Computed values

decomposition Al(C2H5)2I* → Al(C2H5)I* + C2H5* on CuAl(001) in its η2 phase (Al/Cu-terminated, axes b < c < a) by rev-vdW-DF2 (remark: this method missed its lab check) => activation barrier from the adsorbed reactant 0.14 eV, energy of the transition state relative to the gas-phase reactant -1.76 eV
SiO2/Si(111), O atom (bonded to 2 Si at 1.61 to 1.62 Å with an angle of 124°; 3.4 Å from the defect's centre; 5.8 Å into the amorphous SiO2 from the interface) at an O vacancy (charge 0; 2.5 Å into the amorphous SiO2 from the interface) in a stack by PBEsol ΔSCF on HSE06 geometries (remark: atoms' shifts narrowly missed their lab check; one small model of the interface) => core-level O 1s binding-energy shift (relative to the mean line inside the amorphous SiO2 without the defect) -0.22 eV, initial-state part of the O 1s shift (relative to the mean line inside the amorphous SiO2 without the defect) -0.14 eV, final-state (screening) part of the O 1s shift (relative to the mean line inside the amorphous SiO2 without the defect) -0.08 eV
the reaction SiHCH2CHCH2* → CH2CHCH2* + SiH* on Co/Si-terminated CoSi2(110) by optB88-vdW//rev-vdW-DF2 (remark: the same calculation in rev-vdW-DF2 missed its lab check; the surface itself rearranges) => activation barrier from the adsorbed reactant 1.20 eV
amorphous HfO2 surface with 6.7 OH nm⁻², etch step *Hf + *OH + HF(g) + NH3(g) → *Hf-F + H2O(g) + NH3(g) (HF turning OH into H2O, with NH3 as the proton's relay), 1.19 nm² surface cell by rev-vdW-DF2//r²SCAN+rVV10 (remark: not checked against measurements; a higher saddle may lie on the way; one patch of a glass that a learned potential made; the saddle covers only a later part of the step) => activation barrier (from the start of the path) 0.05 eV, transition-state energy (relative to the separated reactants) -1.51 eV
an extra Ge atom in amorphous Ta50C25N25, relaxed from the largest voids, mean over sites by PBEsol on r²SCAN geometries (remark: the same calculation in r2SCAN missed its lab check; a learned potential made the glass; some hops end in hardly any well; the glass settled further at some sites; single hops understate the barrier to diffusion) => barrier of the easiest single hop 2.15 eV, solution energy at the easiest hop's saddle (against bulk Ge) 2.83 eV
lanthanum- and fluorine-doped tetragonal HfO2 (space group P42/nmc) with La on 12.5% of the cation sites and F on 6.25% of the anion sites, cell and ions relaxed to zero stress, single Hf28La4O60F4 SQS cell by DFT (LDA) (remark: the same calculation in r2SCAN+rVV10 missed its lab check; the tetragonal cell is distorted, and is tetragonal only on average) => mean static permittivity (at fixed strain) 28.2, lowest principal static permittivity (at fixed strain) 23.7, middle principal static permittivity (at fixed strain) 27.2, highest principal static permittivity (at fixed strain) 33.6
Os2Al3 (space group I4/mmm), free-standing 0.44 nm thick (110) film, 2 atomic layers by DFT (r2SCAN) (remark: not checked against measurements) => excess energy over the bulk crystal (0 K) 0.905 eV/atom, excess energy per nominal surface area (0 K) 2.33 J/m²
the gas-phase protolysis SnCl2 + HI → SnClI + HCl by CCSD(T)//ωB97X-D3(BJ) (remark: the same calculation in ωB97M-V missed its lab check on activation energies; its basis overbinds saddles with such heavy atoms, so the barrier is probably too low) => activation enthalpy at 298 K (from separated reactants, singlet path) -11.1 kJ/mol
thermal ALD of Mo on Mo(111) using MoO2I2 and HCOOH, doses: 10 Pa for 2 s then 100 Pa for 10 s, with 5 s purges by a mean-field microkinetic model on r²SCAN+rVV10//rev-vdW-DF2 (worse than guessing on published processes) (remark: this model missed its lab check; a real surface may go on oxidising; no growth of Mo, with solid MoO2 favoured; that may be false, as this functional puts deposition too far uphill; the precursor alone deposits more if its residues can form a compound) => net Mo growth per cycle (300 °C) 0.093 atoms/nm², net Mo growth per cycle (400 °C) 0.00 atoms/nm²
Si cluster model SiH(SiH3)2-H undergoing Si-H oxidation by H2O2 in water, microsolvated by 2 additional H2O, c(etchant) = 1 mol/L, oxidation in multiple steps by r²SCAN-D4/SMD//B3LYP-D4 (remark: this method missed its lab check) => Gibbs energy barrier at 25 °C (largest rise from the reactants or any minimum reached first) 113.1 kJ/mol, log10 of the Eyring rate per bond in s⁻¹ (25 °C, 1 mol/L of etchant) -7.0
amorphous gallium zinc oxide with an atomic Ga:Zn ratio of 5:1, O atom (bonded to 3 Ga; 3.31 Å from the defect) at an O vacancy (charge 0; the missing O was bonded to 3 Ga and 1 Zn; nearest metals Ga at 1.4 Å, Ga at 1.8 Å, Zn at 2.6 Å, Ga at 2.8 Å and Ga at 3.5 Å) by HSE06 on r²SCAN geometries (remark: such values missed their lab check; a learned potential made the glass; includes a lasting rearrangement of the glass) => quadrupole coupling C_Q of ¹⁷O 5.07 MHz
pre-reactive complex for gas-phase ligand exchange between NbH2Cl3 and SiH4 to form NbH3Cl2 and SiH3Cl, singlet state by ωB97M-V//ωB97X-D3(BJ) (remark: not checked against measurements) => enthalpy at 298 K relative to the separated reactants -9.3 kJ/mol
tetragonal P4mm PbTiO3 (001) grown on a SrO-terminated SrRuO3(001) bottom electrode and capped with an Ir(001) top electrode, in short circuit, 17 cation planes thick, ending in TiO2, cubic perovskite SrRuO3 and fcc Ir strained to fit the film, abrupt single-domain model, polarized away from the top interface, reached by spontaneous reversal from the opposite polarity, planes counted from the interface that the polarization points away from by r²SCAN+rVV10 (remark: not checked against measurements) => out-of-plane polar cation-anion offset in cation plane 13 0.28 Å, out-of-plane polar cation-anion offset in cation plane 14 0.35 Å, out-of-plane polar cation-anion offset in cation plane 15 0.26 Å, out-of-plane polar cation-anion offset in cation plane 16 0.32 Å, out-of-plane polar cation-anion offset in cation plane 17 0.20 Å
AlN (aluminium nitride), calcium–calcium defect pair (Ca_Al–Ca_Al), ground-state structure at each charge state q by DFT (r2SCAN) (remark: not checked against measurements) => relaxation volume (charge 0) 23.8 Å³, slope of the formation energy with tensile biaxial strain in the (001) plane (charge 0) -580 meV/%, slope of the formation energy with tensile strain under uniaxial stress along [100] (charge 0, minimum over orientations) -217 meV/%, slope of the formation energy with tensile strain under uniaxial stress along [100] (charge 0, maximum over orientations) -196 meV/%
Ca adatom on free-standing O-doped 1H-MoTe2 monolayer (one upper-face Te replaced by O), landing site when arriving from above, periodic 63-atom sheet by r²SCAN+rVV10 => highest filled level relative to the vacuum (on the atom's side) -3.84 eV, lowest empty level relative to the vacuum (on the atom's side) -3.41 eV
hydroxylated α-cristobalite SiO2(101) (single silanols, 4.9 OH/nm²), reaction O-AlCl2* + H2 → O-AlHCl* + HCl (co-reactant's ligand exchange; following O-H* + AlCl3 → O-AlCl2* + HCl; the grafted Al is bonded to one O and one OH of the surface), 1.63 nm² supercell by transition-state theory on HSE06-D3(BJ)//r²SCAN+rVV10 (remark: r2SCAN+rVV10 missed its lab check on barriers) => log10 of the rate of crossing the barrier in s⁻¹ (from the gas at 1 Torr, per free site, 100 °C) -20.9, log10 of the rate of crossing the barrier in s⁻¹ (from the gas at 1 Torr, per free site, 200 °C) -15.8, log10 of the rate of crossing the barrier in s⁻¹ (from the gas at 1 Torr, per free site, 300 °C) -12.4, log10 of the rate of crossing the barrier in s⁻¹ (from the gas at 1 Torr, per free site, 400 °C) -10.1
Si2N2O (disilicon dinitride oxide) (space group #36), oxygen–boron defect pair (O_N–B_Si), charge 0, C1 symmetry, local vibrational mode: the highest of 2, mainly a stretch of O-B by HSE06 at r²SCAN's lattice (remark: its lab check passed, but had no case like this; may lie within the host's longitudinal optical band) => harmonic wavenumber 1259 cm-1
H-terminated Si(110) (initially one H per surface Si) with 7.2 H atoms per nm² replaced by F, recoil ejection of F from the surface, F atom 0.03 Å below the topmost atom, with 1 F-Si bond to the surface, 7.181 eV recoil along the outward surface normal, 1.25 nm² cell, 0 K, single trajectory by r²SCAN molecular dynamics => magnetic moment within the F's atomic spheres (at 6.55 fs) 0.00 μB, magnetic moment within the F's atomic spheres (at 14.22 fs) 0.00 μB, magnetic moment within the F's atomic spheres (at 23.14 fs) 0.00 μB, magnetic moment within the F's atomic spheres (at 33.64 fs) 0.44 μB, magnetic moment within the F's atomic spheres (at 48.64 fs) 0.55 μB, magnetic moment within the F's atomic spheres (at 66.64 fs) 0.59 μB
Mn on the Ni site at the (011) twin boundary in MnP-type NiSi, solute concentration per unit boundary area: 3.01 nm⁻² by DFT (PBEsol) (remark: the functionals differ on the solute's moment) => magnetic moment of the Mn solute 0.54 μB
TiN (titanium(III) nitride) (space group #225), [11-2]-oriented open step on the nitrogen-terminated (111) face, (243) vicinal surface, unreconstructed, single-layer step, terrace 8.9 Å, second-lowest edge termination in PBEsol at midway chemical potentials, lowest-coordinated atom N with 2 neighbours, zero net excess relative to bulk and terraces by LDA on rescaled PBEsol geometries (remark: the same calculation in r2SCAN+rVV10 missed its lab check; may include a rearrangement that the flat terrace's cell can't make; the unreconstructed terrace may be unstable against steps) => step formation energy per period 1029 meV, step formation energy per length 201.0 meV/Å
breaking of the Si-O bond in a cluster model of SiO2, Si(OH)2F-OSiH3, on reaction with HF2⁻ in the aqueous phase, plus 2 explicit H2O, etchant conc. 1 M, proceeding associatively by ωB97M-V/C-PCM//B3LYP-D4 (remark: this method missed its lab check) => Gibbs energy of the reactant complex relative to the separated reactants (25 °C) 4.4 kJ/mol, Gibbs energy of the first transition state relative to the separated reactants (Si-F forms, 25 °C) 21.9 kJ/mol, Gibbs energy of the first intermediate relative to the separated reactants (adduct, 25 °C) 4.5 kJ/mol, Gibbs energy of the second intermediate relative to the separated reactants (adduct, 25 °C) 27.8 kJ/mol, Gibbs energy of the product complex relative to the separated reactants (25 °C) -5.6 kJ/mol
a free-standing (101) film of 6 cation layers cut from tetragonal (P42/nmc) HfO2, indexed on a 3.6 × 3.6 × 5.2 Å cell, with 2 H2O taken up on each face, doped with 1 Ti for Hf per 45 Å² cell, dopants in the outermost cation layer at the face with the lower vacuum level before doping by r²SCAN on r²SCAN+rVV10 geometries (remark: not checked against measurements; includes the doped film's leaving its phase) => solution energy (taking up rutile TiO2 and giving off monoclinic HfO2) -0.488 eV per Ti
the reaction CH3CH* → CH3C* + H* on Si/Ti-terminated Ti5Si3(0001) by rev-vdW-DF2 (remark: the program warned about an electronic state) => C-H distance in the transition state (breaking bond) 1.56 Å, magnitude of the transition state's imaginary frequency (rigid slab) 915 cm-1, net Bader charge on the adsorbate in the transition state -1.34 e, zero-point correction to the forward barrier -0.12 eV
amorphous mixed oxide of indium, gallium and zinc in the atomic proportions 1:4:1, In atom (bonded to 5 O; to 6 O without the defect; 3.90 Å from the defect) at an O vacancy holding one H (charge -1; as H on metal; the missing O was bonded to 1 In, 2 Ga and 1 Zn; nearest metals Ga at 1.7 Å, Zn at 2.1 Å, In at 2.3 Å, Ga at 2.6 Å and Ga at 3.4 Å) by HSE06 on r²SCAN geometries (remark: such values missed their lab check, which had only other elements; a learned potential made the glass; metals trap two of the electrons, and in HSE06 such forms are almost never as stable as charge +1; includes a lasting rearrangement of the glass) => quadrupole coupling C_Q of ¹¹⁵In -262 MHz
bare rutile TiO2(110), C atom (in C5HF6O2; bonded to O and 2 C; one of 2 alike) of reacted hexafluoroacetylacetone (enol) (split into C5HF6O2 (on Ti) and H (on O)), coverage 0.87 per nm² by HSE06 ΔSCF on r²SCAN+rVV10 geometries (remark: not checked against measurements; other products may be lower) => core-level C 1s binding-energy shift (relative to C bonded to O and 2 C in gaseous Hhfac, a mean over 2 such atoms) -1.12 eV
parallel bilayer of H-WTe2 with its upper layer shifted 1/6 of the cell's long diagonal from AbA AbA stacking, sites lettered from the bottom, anions in capitals, AbA BcB is at 1/3 by r²SCAN+rVV10 (remark: not checked against measurements) => energy relative to AbA BcB stacking 51.50 meV per unit cell, interlayer spacing between the facing atomic planes 3.995 Å, electrostatic potential step (vacuum above minus below) -8.1 mV
dimerized Ge(100)-(2×1), θ(H) = 1 ML, one H on every dimer atom, reaction Ge-H* + Hf(NEtMe)4 → Ge-NEtMe* + HfH(NEtMe)3 (ligand's swap with surface hydrogen), 1.28 nm² surface cell by ωB97M-V//r²SCAN+rVV10 (remark: not checked against measurements; crowded by its periodic images) => activation barrier (from the adsorbed state) 1.13 eV, transition-state energy (relative to the separated reactants) 0.12 eV, reverse barrier (from the adsorbed products) 0.59 eV
elementary step Si2H6* → SiH3SiH2* + H* on O-covered Ru(10-15) with 8.9 preadsorbed O atoms per nm², surface cell area 1.35 nm² by harmonic transition-state theory on RPBE//rev-vdW-DF2 (remark: the search may have missed a lower arrangement of the layer; the barrier may be too low, as DFT didn't follow the whole path) => log10 of the reaction probability per collision from the gas (300 °C, if the layer doesn't block it) -4.2
hydroxylated monoclinic ZrO2(-111), with 4.5 bridging OH per nm², band of the Hf-O stretch of O bonded to Hf and Zr (one mode per cell) at the reacting site before the step O-H* + O-HfCl3* → (O)2HfCl2* + HCl (earlier: HfCl4 binds at O-H and loses Cl as HCl), 1.3 nm² cell by r²SCAN+rVV10 (remark: such values missed their lab check in r2SCAN+rVV10) => harmonic wavenumber 737 cm-1, harmonic wavenumber with D in place of H 740 cm-1
gas-phase addition pathway from RuOF4 + HF to Ru(OH)F5 by PBE0-D3(BJ)//ωB97X-D3(BJ) (remark: not checked against measurements; spin-contaminated) => reaction enthalpy at 298 K 64.0 kJ/mol
amorphous mixed oxide of indium, gallium and zinc in the atomic proportions 1:3:2, O atom (bonded to 1 In and 2 Ga; 2.85 Å from the defect) at an O vacancy holding one H (charge +1; as H on metal; the missing O was bonded to 3 Ga; nearest metals Ga at 1.8 Å, Ga at 1.8 Å, Ga at 3.3 Å, Ga at 3.4 Å and Ga at 3.4 Å) by HSE06 on r²SCAN geometries (remark: such values missed their lab check; a learned potential made the glass) => quadrupole coupling C_Q of ¹⁷O 4.96 MHz
elementary step CCHCHCO* + * → CCHCHC* + O* on Pt(111) by harmonic transition-state theory on r²SCAN+rVV10//rev-vdW-DF2 (remark: the same calculation in rev-vdW-DF2 missed its lab check on barriers) => log10 of the forward rate constant in s⁻¹ (200 °C) -13.1, log10 of the forward rate constant in s⁻¹ (300 °C) -8.6, log10 of the forward rate constant in s⁻¹ (400 °C) -5.5, log10 of the backward rate constant in s⁻¹ (300 °C, per site at unit coverages) -4.1